Simulation summary

RuSiAsP (Pnma) by DFT (PBEsol) → calculated bandgap energy 0.5 eV
CsSr3Nb8O16 (P-1) by DFT (r2SCAN) → volume 14 Å3/atom
CdBe3Te4 (Pmn21) by hybrid DFT (HSE06) → calculated bandgap energy 2.6 eV
Gd4Sb3 (I-43d) by r2SCAN+rVV10 → crystallographic density Dx 8.30 g/cm³, energy above the lowest-energy combination of other phases -31 meV atom⁻¹, cohesive energy (E_coh) 4.90 eV/atom, total DOS at the Fermi energy 0.15 per eV per atom